MgB2S4 (I4/m, #87), (100) facet, t_film = 13.5 Å by HSE06 -> computed bandgap 3.27 eV
ScBr3 (R-3) by HSE12 -> computed bandgap 4.63 eV; vs observed: optical gap 3.5 eV (p to d band edge, approximate, optical absorption)